Within r²SCAN+rVV10, monoclinic ZrO2, space group P21/c, doped with scandium (12.5% of cation sites) and containing 3.12% compensating oxygen vacancies (coherent with the (001) plane of the polar phase at -2% biaxial strain, in its own most stable orientation, one SQS supercell (Zr28Sc4O62)) is found to have a monoclinic angle of 97.9 degrees, a volume per cation site of 33.90 Å³ and a mean in-plane stress (positive if tensile) of -10.1 GPa. Within r²SCAN+rVV10, Sr-doped monoclinic ZrO2 (P21/c) with 3.12% of cation sites doped, charge-compensating O vacancies on 1.56% of O sites and uncompensated O vacancies on a further 1.56% (0 GPa, Zr31SrO62 quasirandom supercell, single configuration) is found to have a monoclinic angle of 98.8 degrees and a volume per cation site of 35.13 Å³.